Calculated properties

BaMgNiGa2 (P4/mmm); DFT (r2SCAN); Ga 4p electron count per atom (filled states): 2.6; Ga 4p-band center vs. EF (occupied states): -2.49 eV